Computed values

1. KGdTe2 (space group R-3m, #166): PBEsol shear modulus (Hill average) 17.24 GPa, Young's modulus (Hill average) 43.15 GPa, elastic constant C11 55.50 GPa, elastic constant C12 15.19 GPa, elastic constant C13 18.70 GPa, elastic constant C33 44.70 GPa
2. CaCuAl4Ge2 (space group R-3m): AM05 density of states within about 0.2 eV of the Fermi level 0.207 states/eV per atom
3. NiO2F (space group C2221, #20): HSE06 lowest optical phonon at the zone centre (negative if imaginary) 112.7 cm⁻¹
4. ordered Mo0.5W0.5Pt2 (space group C2/m, #12), (100) plane strained biaxially by +1.6%: r2SCAN longest distance from Pt to its first shell of neighbours 2.864 Å, strain normal to the (100) plane -1.071 %
5. MnFe2Co2 (space group Fmm2, #42): MEAM (force field) bulk modulus 188 GPa
6. CuBS2 (space group P21): PBEsol lowest optical phonon at the zone centre (negative if imaginary) 97.79 cm⁻¹
7. Al4GaP5 (space group I-4), on the lattice of Al4GaAs5: vdW-DF3-opt1 hole mass (harmonic mean over directions) 0.274 m_e
8. xenon (Xe) (space group Fm-3m, #225): HLE16 median energy of the optical transitions 12.32 eV
9. TiPd7 (space group P-6m2): PBEsol formation energy -0.34 eV/atom
10. Rb2Cu2STe (space group Amm2, #38), uniaxial [010] strain of +3%: PET-MAD-S 1.6 (machine-learned potential) volume 34.9 Å³/atom
11. CFN (space group P4/nmm, #129): HSE06+D3 (remark: doubtful) hole mass (harmonic mean over directions) 2.652 m_e
12. Mg2Hg3ZnS6 (space group P3m1, #156), constrained to the Cd2Hg3ZnS6 lattice: r2SCAN calculated band gap 0.86 eV
13. ZrTaMo2S8 (space group Pmm2, #25), (010) plane strained biaxially by +2%: r2SCAN+rVV10 density of states within about 0.4 eV of the Fermi level 0.493 states/eV per atom, energy relative to the unstrained cell 11.00 meV/atom, mean in-plane stress, positive in tension 4.527 GPa
14. Pt2CuAl4 (space group I4/mmm, #139): HSE06 volume 15.0 Å³/atom
15. Ba2SbSiAs (space group P21/m, #11): PET-OMat-S (machine-learned potential) bulk modulus 27 GPa
16. Ga3AlPSb3 (space group Pmm2, #25): PBEsol volume 26.3 Å³/atom